Computed values

C4 Nb1 Ta7 (space group P3m1, No. 156), neutral niobium self-interstitial, 48-atom cell, from the pure elements; PET-OMat-S (machine-learned potential); ΔEf: 8.05 eV
Mg3 S5 Te3 Zn5 (space group P3m1, No. 156), neutral zinc monovacancy (site 3 of 5), 48-atom cell, from the pure elements; r²SCAN; ΔEf: 3.88 eV